Simulation summary

crystal	case	theory	remark	ionization potential [eV]
SnScSbTe₄	two-dimensional structure	DFT-r2SCAN	doubtful	4.58
InGaTe₂	two-dimensional structure	HSE06@PBE	-	5.71
GeSSe	two-dimensional structure, same cell size and shape as SnSSe	DFT-HSE06	-	6.75
LaYGeI₂	two-dimensional structure	DFT-r2SCAN	doubtful	5.04
Mo2SSe3	sheet	r2SCAN+rVV10	doubtful	5.55
BiSb₃S₆	two-dimensional structure	PW91	-	5.79
plumbous oxide	two-dimensional structure	DFT-PBEsol	-	4.82
SnSb₂Te₄	two-dimensional structure, +1.5% in-plane uniaxial strain perpendicular to the shortest lattice vector	PBE0@PBE	-	5.22
boron monophosphide	two-dimensional structure	RPBE	-	5.08
WSeTe	two-dimensional structure, uniaxial strain of -0.5% parallel to the shortest primitive vector	HSE06@PBE	-	4.93
Mo₂S₃Se	two-dimensional structure	revPBE	doubtful	5.40
NiPO3	sheet, on the lattice of TiPO3	WC	-	7.24